We ran vdW-DF3-opt2 on Mg4O3F2 (P-3m1) and found that its calculated E_g^dir is 4.83 eV.
When rhombohedral Fe₆ZnGa (R3̄m) is calculated with DFT-r2SCAN, the density is 8.00 g/cm³, the energy relative to competing phases is 63 meV per atom, the atomisation energy per atom is 4.05 eV atom⁻¹ and the density of states at the Fermi energy is 0.72 per eV per atom.
We ran r2SCAN+rVV10 on rhombohedral Ag₃SeCl (R3) and found that its atomic volume is 22.1 Å³ per atom.
When rhombohedral GaCrF₆ (R3̄) is calculated with DFT-r2SCAN, the density is 4.22 g/cm³, the energy relative to competing phases is 2 meV per atom and the atomisation energy per atom is 4.45 eV atom⁻¹.
When orthorhombic NbFeSi (Pnma) is calculated with DFT-r2SCAN, the density is 7.06 g/cm³, the energy relative to competing phases is -55 meV per atom, the atomisation energy per atom is 5.82 eV atom⁻¹ and the density of states at the Fermi energy is 0.59 per eV per atom.
When 2H-tungsten(IV) telluride (P6₃/mmc) (nonmagnetic calculation) is calculated with r2SCAN+rVV10, the enthalpy of formation is -0.08 eV atom⁻¹. In the lab, WTe2 (Pmn21) shows a formation enthalpy of -38 kJ/mol (single crystal, 298.15 K, fluorine combustion calorimetry).
When orthorhombic Ba₂FeTiO₆ (Pmmm) is calculated with r2SCAN+U, the atomic volume is 12.7 Å³ per atom.
We ran DFT-r2SCAN on CeAlSi (I41md) and found that its magnetic moment is 0.00 Bohr magnetons per atom.
We ran r2SCAN+U on orthorhombic AlMoO₄ (Cmmm) (substrate: TiO2(110)) and found that its strain at the best simple match to rutile TiO2(110) is 1 % and its smallest cell that fits rutile TiO2(110) within 2% is 19 Å².
We ran DFT-r2SCAN on monoclinic Mn₄O(CN₂)₃ (C2) and found that its enthalpy of formation is -0.51 eV atom⁻¹.
We ran DFT-HSE06 on double perovskite cesium sodium lanthanum chloride and found that its magnetic moment is 0.00 Bohr magnetons per atom.
We ran DFT-r2SCAN on CrCoPt2 (P4/mmm) and found that its enthalpy of formation is -0.28 eV atom⁻¹.